Crystal  Case  Theory  Remark  Result
low-density a-InGaZnO4 model with ρ = 5.53 g·cm⁻³  Zn atom (bonded to 4 O; 3.61 Å from the defect) at interstitial H (charge +1; as a hydroxyl; nearest metals Zn at 2.5 Å, In at 2.6 Å, In at 2.6 Å, In at 2.7 Å and Ga at 2.9 Å)  HSE06 on r2SCAN geometries  such values missed their lab check; a learned potential made the glass  quadrupole coupling C_Q of ⁶⁷Zn 21.4 MHz
a-GaZnO (Ga:Zn = 1:2)  Zn atom (bonded to 5 O at 1.97 to 2.45 Å), defect-free, quenched sample 2  r2SCAN with semicore states  such values missed their lab check; a learned potential made the glass  quadrupole coupling C_Q of ⁶⁷Zn 29.5 MHz
a-InZnO (In:Zn = 1:3)  Zn atom (bonded to 4 O; 3.04 Å from the defect) at an O vacancy (charge 0; the missing O was bonded to 1 In and 3 Zn; nearest metals Zn at 1.7 Å, In at 1.9 Å, Zn at 1.9 Å, Zn at 2.2 Å and Zn at 3.0 Å)  HSE06 on r2SCAN geometries  such values missed their lab check; a learned potential made the glass; it may ionize in a larger cell; the sign means little, as η is near 1  quadrupole coupling C_Q of ⁶⁷Zn -18.3 MHz
a-InZnO (In:Zn = 1:2)  Zn atom (bonded to 3 O; to 4 O without the defect; 2.28 Å from the defect) at an O vacancy holding one H (charge -1; as H on metal; the missing O was bonded to 1 In and 3 Zn; nearest metals In at 1.9 Å, Zn at 1.9 Å, Zn at 2.3 Å, Zn at 2.4 Å and Zn at 3.6 Å)  LAK on r2SCAN geometries  such values missed their lab check; a learned potential made the glass; it may ionize in a larger cell; metals trap two of the electrons, and in HSE06 such forms are almost never as stable as charge +1  quadrupole coupling C_Q of ⁶⁷Zn 21.8 MHz
non-crystalline In–Ga–Zn oxide with [In]:[Ga]:[Zn] = 1:3:2  Zn atom (bonded to 4 O; 3.61 Å from the defect) at an O vacancy holding one H (charge -1; as H on metal; the missing O was bonded to 1 In, 1 Ga and 2 Zn; nearest metals Ga at 1.5 Å, Zn at 1.9 Å, Zn at 2.6 Å, In at 2.7 Å and Ga at 3.6 Å)  LAK on r2SCAN geometries  such values missed their lab check; a learned potential made the glass; it may ionize in a larger cell; metals trap two of the electrons, and in HSE06 such forms are almost never as stable as charge +1  quadrupole coupling C_Q of ⁶⁷Zn -23.0 MHz
non-crystalline In–Ga–Zn oxide with [In]:[Ga]:[Zn] = 2:1:1  Zn atom (bonded to 4 O; 2.84 Å from the defect) at interstitial H (charge -1; as a hydroxyl; nearest metals In at 2.5 Å, In at 2.7 Å, Zn at 2.8 Å, Zn at 2.8 Å and In at 2.9 Å)  HSE06 on r2SCAN geometries  such values missed their lab check; a learned potential made the glass; the structure isn't a minimum in HSE06; metals trap two of the electrons, and in HSE06 such forms are almost never as stable as charge +1; includes a lasting rearrangement of the glass  quadrupole coupling C_Q of ⁶⁷Zn 32.1 MHz
non-crystalline In–Ga–Zn oxide with [In]:[Ga]:[Zn] = 1:1:4  Zn atom (bonded to 4 O; 3.84 Å from the defect) at an O vacancy (charge +2; the missing O was bonded to 1 In and 3 Zn; nearest metals In at 2.0 Å, Zn at 2.4 Å, Zn at 2.4 Å, Zn at 2.5 Å and Zn at 3.1 Å)  LAK on r2SCAN geometries  such values missed their lab check; a learned potential made the glass  quadrupole coupling C_Q of ⁶⁷Zn 16.8 MHz
amorphous In-Zn oxide (In:Zn = 1:5)  Zn atom (bonded to 4 O; 3.49 Å from the defect) at an O vacancy holding one H (charge -1; as H on metal; the missing O was bonded to 1 In and 3 Zn; nearest metals Zn at 1.8 Å, Zn at 2.2 Å, In at 2.3 Å, Zn at 2.5 Å and Zn at 3.1 Å)  HSE06 on r2SCAN geometries  such values missed their lab check; a learned potential made the glass; it may ionize in a larger cell; metals trap two of the electrons, and in HSE06 such forms are almost never as stable as charge +1  quadrupole coupling C_Q of ⁶⁷Zn -20.7 MHz
amorphous In-Ga-Zn oxide (In:Ga:Zn = 1:3:6)  Zn atom (bonded to 4 O; 3.39 Å from the defect) at an O vacancy (charge 0; the missing O was bonded to 1 Ga and 3 Zn; nearest metals Zn at 1.5 Å, Ga at 1.5 Å, Zn at 2.0 Å, Zn at 2.3 Å and Zn at 3.4 Å)  HSE06 on r2SCAN geometries  such values missed their lab check; a learned potential made the glass  quadrupole coupling C_Q of ⁶⁷Zn 37.7 MHz
non-crystalline In–Ga–Zn oxide with [In]:[Ga]:[Zn] = 3:1:2  Zn atom (bonded to 4 O at 1.94 to 1.99 Å), defect-free, quenched sample 3  DFT-r2SCAN  such values missed their lab check; a learned potential made the glass  quadrupole coupling C_Q of ⁶⁷Zn -8.2 MHz; field-gradient asymmetry η 0.66
amorphous In-Zn oxide (In:Zn = 1:1)  Zn atom (bonded to 4 O at 1.90 to 2.03 Å), defect-free, quenched sample 2  DFT-r2SCAN  such values missed their lab check; a learned potential made the glass  quadrupole coupling C_Q of ⁶⁷Zn 14.7 MHz; field-gradient asymmetry η 0.58
non-crystalline In–Ga–Zn oxide with [In]:[Ga]:[Zn] = 4:2:3  Zn atom (bonded to 4 O; to 5 O without the defect; 2.31 Å from the defect) at an O vacancy holding one H (charge -1; as H on metal; the missing O was bonded to 3 In and 1 Zn; nearest metals In at 2.2 Å, In at 2.2 Å, Zn at 2.3 Å, In at 2.3 Å and Ga at 3.2 Å)  HSE06 on r2SCAN geometries  such values missed their lab check; a learned potential made the glass; it may ionize in a larger cell; metals trap two of the electrons, and in HSE06 such forms are almost never as stable as charge +1  quadrupole coupling C_Q of ⁶⁷Zn -23.2 MHz
amorphous In-Ga-Zn oxide (In:Ga:Zn = 1:2:1)  Zn atom (bonded to 4 O; 3.64 Å from the defect) at an O vacancy (charge +2; the missing O was bonded to 1 In, 1 Ga and 1 Zn; nearest metals Zn at 2.1 Å, Ga at 2.7 Å, In at 2.9 Å, Zn at 3.4 Å and Ga at 3.5 Å)  DFT-r2SCAN  such values missed their lab check; a learned potential made the glass; includes a lasting rearrangement of the glass  quadrupole coupling C_Q of ⁶⁷Zn 19.6 MHz; field-gradient asymmetry η 0.70